When the (010) orthorhombic NiGe surface (5.2-Å-thick slab) is calculated with DFT-PBEsol, the mean distance to the closest neighbouring atom is 2.311 angstrom, the vertical distance between the film's topmost and bottommost nuclei is 3.361 angstrom and the shortest interatomic distance d_min is 2.308 angstrom.

We ran PBE+D3 on the (11-20) surface of ZnSiPAs [R3m] (3.9 Å film) (remark: doubtful: it includes the strain energy of another functional's geometry) and found that its specific surface energy is 0.58 J/m2.

When Sr(La) in CuLaOSe [P4/nmm, no. 129] (doped with 12.5% strontium) is calculated with DFT-r2SCAN, the unit-cell edge length a is 4.062 angstrom, the c-axis lattice parameter is 8.907 angstrom, the average nearest-neighbor distance at the 4-coordinate dopant site is 2.483 angstrom and the relative change in mean atomic volume is 1.414 %.

When C substituting for As in Ga2AlP2As [P3m1] (1 in 4) is calculated with DFT-r2SCAN (remark: doubtful), the total spin magnetic moment of the cell is 0.221 μB and the largest single-site spin moment (m_max) is 0.023 μB.

When AlRbSiO4 [P63, no. 173] is calculated with DFT-PBEsol, the calculated widest gap in the density of states around E_F is 4.417 eV and the calculated HOMO-LUMO energy gap ΔE_HL is 4.417 eV.

We ran DFT-PBEsol on the (001) rock-salt ScN surface [Fm-3m, no. 225] (13.4-Å-thick slab) and found that its E_vac − E_F is 3.59 eV.

When Pb3S2Se [P-3m1, no. 164] is calculated with DFT-PBE, the incompressibility is 51 GPa.

When the (001) orthorhombic SnCdO3 surface (8.3-Å-thick slab) is calculated with LAK, the IP is 6.92 eV.

When ordered Si0.5Ge0.5 [P1, no. 1] is calculated with LAK (remark: doubtful: it includes the strain energy of another functional's geometry), the formation energy is 0.31 eV/atom.

When the (11-20) InBPAs surface [P3m1, no. 156] (5.6-Å-thick slab) is calculated with DFT-PBEsol, the specific surface energy is 0.46 J/m2.

When the (11-20) surface of HfSiC2 [P3m1] (6.7 Å film) is calculated with DFT-PBE, the mean distance to the closest neighbouring atom is 1.939 angstrom, the vertical distance between the film's topmost and bottommost nuclei is 5.398 angstrom and the shortest interatomic distance d_min is 1.794 angstrom.

When LiC [Immm, no. 71] (biaxially strained by -1% in the (001) plane) is calculated with WC, the calculated widest gap in the density of states around E_F is 3.178 eV and the calculated HOMO-LUMO energy gap ΔE_HL is 3.178 eV.